First-principles data

bare Ge(100), with buckled dimers (p(2×2)), surface Ge atom (bonded to 3 Ge, and to O of the adsorbate; 0.7 Å below the adsorbate-free surface's top heavy atom) beside intact adsorbed MeOH, coverage 0.78 per nm² by HSE06 ΔSCF on r2SCAN+rVV10 geometries (remark: a 3p hole stands in for the 3d one) → Ge 3d5/2 binding energy (referenced to the vacuum level of the adsorbate-free surface, calibrated to one measured line) 34.39 eV, germanium 3d5/2 core-electron binding energy shift (ΔCEBE) from the same level in the substrate 0.57 eV